formula, symmetry, system, theory, result
Cu4Sn, I4/m, -, r²SCAN+SOC, density of states within about 0.4 eV of the Fermi level 0.247 states/eV per atom
NiSn4, Fmmm, -, DFT (PBEsol), density of states within about 0.4 eV of the Fermi level 0.462 states/eV per atom; highest zone-centre vibration of the computed cell 187.5 cm⁻¹
WF5, C2/c, +2.4% biaxial strain in the (001) plane, r2SCAN meta-GGA, density of states within about 0.4 eV of the Fermi level 0.543 states/eV per atom
Zr2WMo3N6, P312, -, MGGAC, density of states within about 0.4 eV of the Fermi level 0.310 states/eV per atom
Sr8RuIr3, Pm-3m, +2% axial strain in the [111] direction, HSE06 hybrid DFT, "density of states within about 0.4 eV of the Fermi level 0.602 states/eV per atom; energy relative to the unstrained cell 0.496 meV/atom; uniaxial stress, positive in tension 0.294 GPa"
AlB2-type scandium diboride, -, -, DFT-LDA, density of states within about 0.4 eV of the Fermi level 0.294 states/eV per atom
Mg2LaPd2, Fmmm, -, r²SCAN+SOC, density of states within about 0.4 eV of the Fermi level 0.496 states/eV per atom
CdSnGe2As4, I-4, -, r2SCAN meta-GGA, density of states within about 0.4 eV of the Fermi level 0.395 states/eV per atom; highest zone-centre vibration of the computed cell 235.8 cm⁻¹